Computed values

Formula  Space group  Theory  Remark  Result
SiNCl  Pca21  HSE06+D3  -  strongest Raman line above 50 cm⁻¹ in HSE06 272 cm⁻¹; scattering efficiency of the strongest Raman line above 50 cm⁻¹ in HSE06 142.7 10⁻⁹ per cm and steradian; scattering efficiency of all the Raman lines above 50 cm⁻¹, longitudinal ones aside, in HSE06 283.5 10⁻⁹ per cm and steradian; share of the strongest Raman line in the spectrum's area, in HSE06 50 %; highest vibration at Γ, without the longitudinal shift, in HSE06 1020 cm⁻¹
Zn2AsI  I-42d  hybrid DFT (HSE06)  with a line 93% as strong at 67 cm⁻¹  strongest Raman line above 50 cm⁻¹ in HSE06 137 cm⁻¹